Calculated properties

formula & system & functional & remark & result \\
\hline
AlN(10-10), with one NH2 on each top Al and one H on each top N & In atom (bonded to 3 C, and to N of the surface) of intact adsorbed InMe3, coverage 1.08 per nm² & r2SCAN+rVV10 & - & shortest bond length In-C 2.18 Å; longest bond length In-C 2.20 Å; bond length In-N (to the surface) 2.38 Å; height above the adsorbate-free surface's top heavy atom 2.1 Å \\
W(110), with half a layer of O in threefold hollows (2×1) & In atom (in C2H6In; bonded to 2 C, and to 3 W of the surface) of the adsorbed product of the step InMe3 → InMe2* + Me*, coverage 0.88 per nm² & r2SCAN+rVV10 & the product may have lower forms & shortest bond length In-C 2.17 Å; longest bond length In-C 2.18 Å; shortest bond length In-W (to the surface) 2.95 Å; longest bond length In-W (to the surface) 3.15 Å; height above the adsorbate-free surface's top heavy atom 1.4 Å \\